Simulation summary

Ba1 Ca1 Sb4 (#6)
functional: r2SCAN+rVV10
mean Bader basin volume V_Bader of Ba: 28.2 Å³
mean Bader basin volume V_Bader of Ca: 15.2 Å³
mean Bader basin volume V_Bader of Sb: 37.4 Å³

Ga1 In1 Mg1 O4 (#160)
functional: DFT (r2SCAN)
first-order pressure coefficient of the electronic gap: 38.0 meV/GPa
calculated bandgap volume deformation potential α_V: -6.41 eV
calculated a_V (lowest direct gap): -6.64 eV
K: 169 GPa

Cu1 Ga2 Hf2 (#12)
functional: DFT (r2SCAN)
mean Bader basin volume V_Bader of Hf: 15.7 Å³
mean Bader basin volume V_Bader of Cu: 15.6 Å³
mean Bader basin volume V_Bader of Ga: 18.8 Å³

Al3 C3 Cr4 Nb2 (#15)
functional: DFT (r2SCAN)
main component V_zz of the EFG tensor at Nb: -1.29 ×10²¹ V/m²
EFG asymmetry (Nb): 0.21
unsigned quadrupole coupling constant (QCC) of Nb: 9.98 MHz
highest NQR transition frequency for Nb: 1.66 MHz

Cs4AuF (Cmcm)
functional: DFT (r2SCAN)
calculated band-gap energy (incl. SOC): 0.00 eV

Ba1 Ca1 Cr1 F7 (#14)
functional: r2SCAN+U
electron density-of-states effective mass: 5.0 m_e
N_c at 300 K: 2.8e+20 cm⁻³
energy difference from the first conduction band to the next with the same spin: 0.00 eV
separation between the spin-up and spin-down conduction band minima: 0.95 eV
hole DOS mass m_dh: 28 m_e
valence band effective density of states N_v at 300 K: 3.7e+21 cm⁻³

Bi1 La4 Si1 Te2 (#10)
functional: r2SCAN+rVV10
real part of the relative permittivity at 633 nm: 7.4
imaginary part of the dielectric function at 633 nm: 7.0

Al1 F6 K1 Rb2 (#225)
functional: DFT (r2SCAN)
electron density-of-states effective mass: 0.50 m_e
N_c at 300 K: 9e+18 cm⁻³
energy distance from the lowest conduction band to the next: 2.14 eV
m_h: 11 m_e
hole DOS mass m_dh: 27 m_e
valence band effective density of states N_v at 300 K: 3.6e+21 cm⁻³

WNi2RhPt (P21/m)
functional: DFT (r2SCAN)
average net Bader charge per W atom: 1.07 e
average net Bader charge per Ni atom: -0.11 e
average net Bader charge per Rh atom: -0.21 e
average net Bader charge per Pt atom: -0.64 e

CdZnSeS (P3m1)
functional: DFT (r2SCAN)
bulk elastic modulus: 60 GPa

Pd1 Rh1 Sn4 Sr2 (#38)
functional: DFT (r2SCAN)
shear elastic modulus: 26.5 GPa
modulus of elasticity in tension: 69.0 GPa
negative ratio of transverse to axial strain: 0.30
crystallographic density D_x: 7.15 g/cc
K: 55.1 GPa
universal anisotropy factor A_U: 1.1

Al3 Ge2 La3 Rh1 (#189)
functional: DFT (r2SCAN)
bulk elastic modulus: 80 GPa

O7 Si2 Tl6 (#147)
functional: DFT (r2SCAN)
elastic constant C11: 33.5 GPa
elastic constant C12: 9.6 GPa
elastic constant C13: 15.7 GPa
elastic constant C33: 41.9 GPa
elastic constant C44: 14.5 GPa
elastic constant C14: 0.4 GPa

Ir4 Sc3 Ta1 (#139)
functional: DFT (r2SCAN)
Sc 3d projected DOS at the Fermi level (states/eV per Sc atom): 0.32
Ta 5d projected DOS at the Fermi level (states/eV per Ta atom): 0.79
Ir 5d projected DOS at the Fermi level (states/eV per Ir atom): 0.54

Y4RhPt3 (Pmm2)
functional: DFT (r2SCAN)
Y 4d electron count per atom (filled states): 1.9
occupied Y 4d band center relative to the Fermi level: -2.65 eV
Rh 4d electron count per atom (filled states): 8.5
occupied Rh 4d band center relative to the Fermi level: -2.14 eV
Pt 5d electron count per atom (filled states): 9.0
occupied Pt 5d band center relative to the Fermi level: -3.48 eV

Ag1 C1 Sc3 (#221)
functional: DFT (r2SCAN)
Sc 3d projected DOS at the Fermi level (states/eV per Sc atom): 0.69
Ag 4d projected DOS at the Fermi level (states/eV per Ag atom): 0.068
C 2p projected DOS at the Fermi level (states/eV per C atom): 0.070